| formula | symmetry | case | method | remark | magnetic moment [μ_B/atom] |
|---|---|---|---|---|---|
| Ru2Y2O7 | Fd-3m, cubic | - | LDA | - | 0.05 |
| TiCo | P-3m1, trigonal | - | PBEsol | - | 0.69 |
| TaMn3Li2O8 | C2/m, monoclinic | - | HSE06 | - | 0.29 |
| Li2FeF5 | C2/c | - | r2SCAN | - | 0.00 |
| CrAuTe2 | P-3m1, trigonal | - | PBE | - | 0.80 |
| H2CoO2 | P-3m1 | -1.5% biaxial strain in the (0001) plane, other dimensions held | r2SCAN+rVV10 | - | 0.60 |
| Cu4Co3 | R-3m, rhombohedral | +2% isotropic strain within the (0001) plane | PBEsol | - | 0.67 |
| CrVCl6 | - | two-dimensional (2D) nanosheet, in-plane strain: +0.75%, biaxial | PBEsol | - | 0.62 |
| Ni2NF | R3m, rhombohedral | - | PBE+U | - | 0.76 |
| MnFePtNi | Pmmm | +3% biaxial strain in the (010) plane | PBE | not the ground state | 1.43 |
| TiScLa2O6 | Pm, monoclinic | - | PBEsol | - | 0.10 |
| RuCoSnAl | P4mm | +2% biaxial strain in the (001) plane | r2SCAN | - | 0.15 |
| RuCo3Si4 | R3 | -2% biaxial strain in the (0001) plane | PBE | - | 0.12 |
| Mn2SeTe | Cm | - | AM05 | - | 0.00 |
| CoSi | Pmmn | - | PBEsol | - | 0.18 |
| NiCo2Fe | P4/mmm, tetragonal | - | r2SCAN | - | 1.76 |